Simulation summary

Q: What does rev-vdW-DF2 give for an ordered monolayer of the phosphonic acid C12H27O3P (R-PO(OH)2 → RPO3* + H2, R = dodecyl) on adsorbate-free Cu(100) surface (2-molecule cell, 5.26 molecules/nm²) (remark: this kind of calculation missed its lab check; such changes were mostly too negative)?
A: The work-function modification Δϕ due to the coating is 0.32 eV.

Task: estimate the BEEF-vdW on rev-vdW-DF2 geometries result for an ordered monolayer of the phosphonic acid C8H19O3P (R-PO(OH)2 → RPO3H* + ½ H2, R = octyl) on bare Mo(110) (4.09 molecules per nm², 2 per cell) (remark: this kind of calculation missed its lab check; such changes were mostly too negative).
Answer: work-function modification Δϕ due to the coating -2.27 eV

Task: estimate the r2SCAN+rVV10 on rev-vdW-DF2 geometries result for an ordered monolayer of the alkene C8H7F9 (Si-H* + R-CH=CH2 → Si-CH2CH2R*, R = 1H,1H,2H,2H-perfluorohexyl) on Si(100)-(2×1), with one H on each dimer atom (2.26 molecules per nm², 2 per cell) (remark: this kind of calculation missed its lab check; such changes were mostly too negative).
Answer: ΔΦ (vacuum level shift, no band bending) 0.45 eV

Task: estimate the r2SCAN+rVV10 on rev-vdW-DF2 geometries result for an ordered monolayer of the thiol C6H6S (R-SH → RS* + ½ H2, R = phenyl) on adsorbate-free Ru(0001) surface (1-molecule cell, 3.17 molecules/nm²) (remark: this kind of calculation missed its lab check; such changes were mostly too negative).
Answer: work-function modification Δϕ due to the coating -1.74 eV

Q: What does r2SCAN+rVV10 on rev-vdW-DF2 geometries give for an ordered monolayer of the phosphonic acid C12H27O3P (R-PO(OH)2 → RPO3H* + H*, R = dodecyl, H* on a surface anion) on pristine (101) face of TiO2 in the anatase structure (2-molecule cell, 5.17 molecules/nm²) (remark: this kind of calculation missed its lab check; such changes were mostly too negative; protons moved, so the layer isn't quite the equation's product)?
A: The ΔΦ (vacuum level shift, no band bending) is -1.40 eV.

Task: estimate the optB88-vdW on rev-vdW-DF2 geometries result for an ordered monolayer of the phosphonic acid C4H11O3P (R-PO(OH)2 → RPO3* + H2, R = butyl) on adsorbate-free W(110) surface (1-molecule cell, 4.72 molecules/nm²) (remark: this kind of calculation missed its lab check; such changes were mostly too negative; noisy by about 0.05 eV).
Answer: work-function modification Δϕ due to the coating -1.68 eV

Q: What does BEEF-vdW on rev-vdW-DF2 geometries give for an ordered monolayer of the aminosilane C16H21NSi (O-H* + R-SiMe2(NMe2) → O-SiMe2R* + HNMe2, R = biphenyl-4-yl) on hydroxylated (0001) surface of α-Al2O3 with a bridging OH coverage of 15.3 per nm² (2-molecule cell, 3.41 molecules/nm²) (remark: this kind of calculation missed its lab check; such changes were mostly too negative; includes a rearrangement of the surface)?
A: The ΔΦ (vacuum level shift, no band bending) is 0.75 eV.

Q: What does rev-vdW-DF2 give for an ordered monolayer of the phosphonic acid C18H39O3P (R-PO(OH)2 → RPO3H* + H*, R = octadecyl, H* on a surface anion) on (-111) face of bare monoclinic HfO2 (2-molecule cell, 4.58 molecules/nm²) (remark: this kind of calculation missed its lab check; such changes were mostly too negative; a proton has passed between the heads, so the equation gives their average form)?
A: The ΔΦ (vacuum level shift, no band bending) is -1.30 eV.

Q: What does BEEF-vdW on rev-vdW-DF2 geometries give for an ordered monolayer of the thiol C2H6S (R-SH → RS* + ½ H2, R = ethyl) on pristine TiN(100) (1-molecule cell, 3.74 molecules/nm²) (remark: this kind of calculation missed its lab check; such changes were mostly too negative)?
A: The work-function modification Δϕ due to the coating is 0.98 eV.

Q: What does BEEF-vdW on rev-vdW-DF2 geometries give for an ordered monolayer of the thiol C8H18S (R-SH → RS* + H*, R = octyl, H* on a surface anion) on (001) face of bare monoclinic WO3 (1-molecule cell, 1.84 molecules/nm²) (remark: this kind of calculation missed its lab check; such changes were mostly too negative; protons moved, so the layer isn't quite the equation's product)?
A: The ΔΦ (vacuum level shift, no band bending) is -1.19 eV.

Task: estimate the optB88-vdW on rev-vdW-DF2 geometries result for an ordered monolayer of the phosphonic acid C2H7O3P (R-PO(OH)2 → RPO3H* + H*, R = ethyl, H* on a surface anion) on bare monoclinic ZrO2(-111) (2.25 molecules per nm², 1 per cell) (remark: this kind of calculation missed its lab check; such changes were mostly too negative; protons moved, so the layer isn't quite the equation's product).
Answer: ΔΦ (vacuum level shift, no band bending) -1.18 eV

Task: estimate the rev-vdW-DF2 result for an ordered monolayer of the phosphonic acid C12H27O3P (R-PO(OH)2 → RPO3* + H2, R = dodecyl) on adsorbate-free Ta(110) surface (1-molecule cell, 4.35 molecules/nm²) (remark: this kind of calculation missed its lab check; such changes were mostly too negative).
Answer: work-function modification Δϕ due to the coating -2.16 eV